At the PBE0 level, PbHg3SeTe3 (space group R3m, no. 160) shows a theoretical minimum vertical band gap of 0.766 eV. At the MACE-MPA-0 (machine-learned potential) level, InAlBSb3 (space group P3m1, no. 156) shows a bulk elastic modulus of 54 GPa. According to mBEEF, V2CuC (space group R-3m, no. 166) has an electronic DOS in a window of about ±0.2 eV centered on the Fermi energy of 0.783 states/eV per atom and an average v_F of 2.784 10⁵ m/s. At the SCAN+rVV10 level, PbCaF4 (space group P4/mmm) shows a formation enthalpy of -3.39 eV per atom.